formula; functional; remark; result
ditantalum nitride (10-10)/tetragonal hafnium oxide (001) stack; r²SCAN+rVV10 with HSE06 band edges; this method failed a lab check: a barrier's change between two metals on one substrate; "n-SBH 2.03 eV; p-SBH 4.28 eV"
Ca5Si3 on silicon(110), with interfacial B; r²SCAN with HSE06 band edges; this method failed its lab check; "n-SBH 0.67 eV; p-SBH 0.45 eV"
NbZn3 on InAlAs2(110); r²SCAN with HSE06 band edges; this method failed its lab check; "n-SBH 0.66 eV; p-SBH 0.70 eV"
pentatitanium trisilicide on cadmium selenide (10-10); r²SCAN with HSE06 band edges; "this method failed a lab check: a barrier's change between two contacts on one III–V crystal; this method failed a lab check: a barrier's change between two nitrides or other such compounds on Si or Ge"; "n-SBH -0.09 eV; p-SBH 1.51 eV"
Ag3Sn on β-Ga2O3(100); r²SCAN with HSE06 band edges; this method failed its lab check; "n-SBH 0.53 eV; p-SBH 3.66 eV"
Ti2CCl2/single-layer germanium monosulfide; r²SCAN+rVV10 with HSE06 band edges; this method failed a lab check: a barrier's change between two contacts, against spectra; "n-SBH 1.56 eV; p-SBH 0.839 eV"
iridium on boron phosphide (110); r²SCAN with HSE06 band edges; "this method failed a lab check: a barrier's change between two contacts on one III–V crystal; this method failed a lab check: a barrier's change between two nitrides or other such compounds on Si or Ge"; "n-SBH 1.31 eV; p-SBH 0.64 eV"
trinickel phosphide (110)/lanthanum fluorosulfide (001) stack; r²SCAN+rVV10 with HSE06 band edges; this method failed a lab check: a barrier's change between two metals on one substrate; "n-SBH 0.03 eV; p-SBH 2.32 eV"
platinum(111)/disilicon dinitride oxide (010) (sinoite structure) interface; r²SCAN+rVV10 with HSE06 band edges; -; n-SBH 4.72 eV
HfSiS/single-layer platinum disulfide; r²SCAN+rVV10 with HSE06 band edges; this method failed a lab check: a barrier's change between two contacts, against spectra; "n-SBH 0.647 eV; p-SBH 2.004 eV"
Im-3m Cr(110) on P-4m2 AlInP2(100) [zincblende (110)]; r²SCAN+rVV10 with HSE06 band edges; this method failed a lab check: a barrier's change between two metals on one substrate; "n-SBH 0.54 eV; p-SBH 1.65 eV"
iridium(001)/yttrium tantalate (010) (M′-fergusonite structure) interface; r²SCAN+rVV10 with HSE06 band edges; -; n-SBH 1.57 eV
bismuth(0001)/lithium chloride (001) (rock salt structure) interface; r²SCAN+rVV10 with HSE06 band edges; -; n-SBH 3.90 eV
Zr3Cu4Si2 on H-terminated diamond(001); r²SCAN with HSE06 band edges; this method failed its lab check; "n-SBH 4.83 eV; p-SBH 0.46 eV"
TiIr on cadmium selenide (000-1); r²SCAN with HSE06 band edges; this method failed its lab check; "n-SBH 0.15 eV; p-SBH 1.27 eV"
nickel monosilicide (001)/rubidium tetrafluoroaluminate (001) stack; r²SCAN+rVV10 with HSE06 band edges; this method failed a lab check: a barrier's change between two metals on one substrate; "n-SBH 5.99 eV; p-SBH 3.67 eV"